DFT results

According to DFT-r2SCAN, a Sn atom occupying an Al lattice site (Sn_Al) in AlCu2Se4Zn in I-42m (on 1 of 4 sublattice sites) has a DOS near E_F (about ±0.4 eV) of 0.460 states/eV per atom.